Computed values

The (001) surface of CrCu8 in I4/mmm (5.4 Å film) was studied in HSEsol (remark: doubtful), where its DOS within ~0.2 eV of E$_{F}$ equals 0.284 states/eV per atom. A Gd dopant on a La site (Gd$_{\mathrm{La}}$) in double perovskite MgLa$_{2}$GeO$_{6}$ (1 out of 6) was studied in hybrid DFT (HSE06), where its net μ$_{spin}$ per cell equals 7 μB and its maximum site-projected spin moment equals 6.853 μB. Within SevenNet-0 (machine-learned potential), Ag$_{2}$GeTe$_{3}$ in Cc is found to have a polycrystalline shear modulus in the Voigt-Reuss-Hill approximation of 6.01 GPa, an E$_{Hill}$ of 17.08 GPa, a VRH Poisson's ratio of 0.420, a polycrystalline longitudinal sound velocity of 2.764 km/s, a S-wave velocity of the polycrystalline material of 1.024 km/s and a Debye temperature (elastic) of 108.6 K. Within PBEsol+DMFT, Sr substituting for Mg in MgVO2 in C2/m (1 in 8) is found to have a maximum long-time d-shell magnetic moment in the paramagnetic phase of 2.897 μB and a maximum instantaneous local moment of a d shell of 2.973 μB. Within hybrid DFT (HSE06), a Si dopant on a C site (Si$_{\mathrm{C}}$) in rocksalt titanium carbide in Fm$\bar{3}$m (1 out of 27) is found to have a ΔE$_{sub}$ of 3.49 eV. Within DFT (PBEsol), a CeIr$_{2}$Sn$_{2}$(100) slab in P4/nmm (thickness t = 4.4 Å) is found to have a work function φ of 3.79 eV. Within DFT (PBEsol), Mg$_{2}$Cd$_{2}$TeSe$_{3}$ in C2 is found to have a compression modulus of 46 GPa. Within DFT-LDA, Ga substituting for Mo in Mg2Mo3O8 in P63mc (1 in 6) (remark: doubtful: it includes the strain energy of another functional's geometry) is found to have a ΔE$_{sub}$ of 1.39 eV. Within r2SCAN+rVV10, an YCoGe$_{2}$(100) slab in Cmcm (thickness t = 6.1 Å) is found to have a work function φ of 4.20 eV. Au substituting for Rh in VRh2Ga in P4/mmm (1 in 16) was studied in r2SCAN+SOC, where its ΔE$_{sub}$ equals 1.05 eV. Within DFT-LDA, a neutral Co-on-Nb antisite defect (Co$_{\mathrm{Nb}}$) in NbCo$_{7}$ in Fm$\bar{3}$m (32-atom simulation cell) is found to have a DOS within ~0.4 eV of E$_{F}$ of 1.393 states/eV per atom, a spin polarization around the Fermi energy of -29.89 %, a net μ$_{spin}$ per cell of 34.68 μB and a maximum site-projected spin moment of 1.630 μB. Within PET-OMat-S (machine-learned potential), HfZrNi$_{2}$Au in Cmmm is found to have a S-wave velocity of the polycrystalline material of 2.218 km/s and a Debye temperature (elastic) of 292.0 K. Ni₂PbPtO₆ in R3, rhombohedral was studied in DFT (PBEsol), where its DOS within ~0.4 eV of E$_{F}$ equals 0.403 states/eV per atom, its spin polarization around the Fermi energy equals -29.02 % and its maximum site-projected spin moment equals 1.240 μB. Within DFT (PBEsol), PdNiSn in P2$_{1}$/m is found to have a lowest ω$_{opt}$(Γ) (< 0 if imaginary) of 77.67 cm^-1. The (10-10) surface of BaPd2Ga in P63/mmc (3.8 Å film) was studied in HISS, where its computed band-gap energy equals 0.00 eV. Within DFT (r2SCAN), ordered Cd$_{0.75}$Hg$_{0.25}$As$_{2}$ in C222 is found to have a mean bond length at the Hg site for 4-fold coordination of 2.736 Å. Neutral interstitial N (N$_{\mathrm{i}}$) in Ti$_{5}$GeSi$_{2}$ in Fmmm (32-atom simulation cell, with respect to the elemental phases) was studied in r2SCAN+SOC (remark: doubtful: it includes the strain energy of another functional's geometry), where its formation enthalpy equals -1.27 eV. Within r2SCAN+SOC, a HfSnS$_{2}$(10$\bar{1}$0) slab in R$\bar{3}$m (thickness t = 10.0 Å) (remark: doubtful) is found to have a DOS within ~0.2 eV of E$_{F}$ of 0.314 states/eV per atom. Within vdW-DF-C09, an As dopant on an O site (As$_{\mathrm{O}}$) (next to 2 V) in cubic hafnium pyrovanadate in Pa$\bar{3}$ (1 out of 28) is found to have a net μ$_{spin}$ per cell of 1 μB and a maximum site-projected spin moment of 0.740 μB. A neutral Zn vacancy (V$_{\mathrm{Zn}}$) in a sheet of SnZnSeTe (36-atom simulation cell) was studied in DFT (r2SCAN) (remark: doubtful), where its CBM depth below vacuum equals 6.12 eV. Neutral interstitial H (H$_{\mathrm{i}}$) in Cu$_{7}$P in Fm$\bar{3}$m (32-atom simulation cell) was studied in DFT (r2SCAN), where its largest displacement magnitude among host-lattice atoms equals 0.172 Å. A Lu dopant on a Sc site (Lu$_{\mathrm{Sc}}$) in ScVFe$_{4}$ in F$\bar{4}$3m (1 out of 4) was studied in DFT (PBEsol) (remark: doubtful), where its ΔE$_{sub}$ equals 0.47 eV. Within rMS-RPBEl, a Ni dopant on a N site (Ni$_{\mathrm{N}}$) in platinum pernitride (PtN$_{2}$) in Pa$\bar{3}$ (1 out of 16) is found to have a net μ$_{spin}$ per cell of 1 μB and a maximum site-projected spin moment of 0.538 μB. A Mg dopant on an In site (Mg$_{\mathrm{In}}$) in Ca$_{5}$Cu$_{2}$In in Fmmm (1 out of 4) was studied in DFT (PBEsol), where its a-axis length equals 11.09 Å, its lattice parameter b equals 11.11 Å, its lattice parameter c equals 14.50 Å, its mean distance between the dopant and its 10 nearest neighbours equals 3.430 Å and its atomic volume change ΔΩ/Ω$_{0}$ equals 0.930 %.